{"compound": "Cs4SnPb3F12", "space_group": "Im-3m", "method": "PBEsol", "remark": "doubtful: the cell and its end members may not have kept one structure", "energy of mixing ΔE_mix (reference states: CsPbF3 and CsSnF3, both in space group Pm-3m) [meV per atom]": 0.239}
{"compound": "Cs4Sn3PbF12", "space_group": "Im-3m", "method": "SevenNet-0 (machine-learned potential)", "remark": "doubtful: the cell and its end members may not have kept one structure", "energy of mixing ΔE_mix (reference states: CsPbF3 and CsSnF3, both in space group Pm-3m) [meV per atom]": -1.897}